Simulation summary

Q: What does DFT-r2SCAN give for manganese diboride (P6/mmm, no. 191) (ε_biax = -1.2% in the (11-20) plane) (remark: not the ground state)?
A: The net magnetic moment μ is 0.93 μB/atom.
In the lab, unstrained MnB2 (AlB2 type, P6/mmm) shows a saturation moment per atom of 0.0833 μB (bulk magnetic measurements).

Task: estimate the DFT-PBE result for MnFe2Pd2Ni7 (Pmm2) (+0.8% uniaxial strain along [010]).
Answer: net magnetic moment μ 1.22 μB/atom

Task: estimate the DFT-r2SCAN result for RbNiInF6 (Imma, no. 74).
Answer: net magnetic moment μ 0.00 μB/atom

Q: What does DFT (LDA) give for ordered Zr0.5Ti0.5Cu (Cm, no. 8) (uniaxial strain ε = +0.5% along [001])?
A: The net magnetic moment μ is 0.00 μB/atom.

Q: What does DFT (LDA) give for CoIr2 (P-3m1)?
A: The net magnetic moment μ is 0.44 μB/atom.

Task: estimate the RPBE result for V2CO (P4/mmm, no. 123) (lattice fixed to that of V2CN).
Answer: net magnetic moment μ 0.18 μB/atom

Task: estimate the DFT-r2SCAN result for Ba2ZrMnO6 (Fm-3m, no. 225).
Answer: net magnetic moment μ 0.00 μB/atom

Q: What does DFT-PBE give for ordered CoGe0.5Si0.5 (P2_1/m, no. 11)?
A: The net magnetic moment μ is 0.08 μB/atom.